Simulation summary

Formula; Case; Method; Remark; Result
β-Si3N4(0001) with 6.0 NH2 and 6.0 NH per nm²; "surface N atom (bonded to 2 H and Si, and to Ti of the adsorbate; donating 2 H bonds to N; level with the adsorbate-free surface's top heavy atom) beside intact adsorbed TiBr4, coverage 0.67 per nm²"; r2SCAN+rVV10; -; "minimum N–H bond length 1.03 angstrom; maximum bond distance r_max(N–H) 1.05 angstrom; interatomic distance between bonded N and Si atoms 1.81 angstrom; surface–adsorbate N–Ti bond length 2.10 angstrom; shortest donated H···N hydrogen-bond length 1.85 angstrom"
AlN(10-10), with one NH2 on each top Al and one H on each top N; "N atom (in AlClH2N; bonded to 2 H and Al; accepting 2 H bonds from N, donating an H bond to N) of the adsorbed product of the step N-AlMeCl* + NH3 → N-AlCl(NH2)* + CH4 (earlier: AlMe2Cl monomer binds at N-H and loses Me as CH4), coverage 1.08 per nm²"; r2SCAN+rVV10; the product may have lower forms; "minimum N–H bond length 1.01 angstrom; maximum bond distance r_max(N–H) 1.02 angstrom; interatomic distance between bonded N and Al atoms 1.81 angstrom; shortest accepted hydrogen-bond distance r(H···A) with N as donor 2.14 angstrom; H···N distance as donor D in D–H···N 2.19 angstrom; z coordinate relative to the highest non-hydrogen atom of the slab without adsorbate 0.9 angstrom"